Task: estimate the HSE06 result for a thin film exposing the (11$\bar{2}$0) face of ordered InP$_{0.75}$As$_{0.25}$ (about 10 Å thick ({110} on the underlying cubic axes)).
Answer: calculated electronic band gap 1.6 eV